Computed values

| Compound | System | Theory | Remark | Reaction energy (from the separated reactants to the adsorbed products) [eV] |
|---|---|---|---|---|
| amorphous HfO2 surface with an OH density of 6.7 nm⁻² | reaction [C6H4N3]* + Hf(NMe2)4 → NMe2* + [C6H4N3]Hf(NMe2)3* (Hf(NMe2)4 = tetrakis(dimethylamido)hafnium) at a full inhibitor layer of benzotriazole (bound by benzotriazole + OH* → C6H4N3* + H2O; 4.2 per nm²), 1.19 nm² surface unit cell | ωB97M-V//r2SCAN+rVV10 | not checked against measurements; a product has no bond to the surface, and might desorb; one patch of a glass that a learned potential made | -0.64 |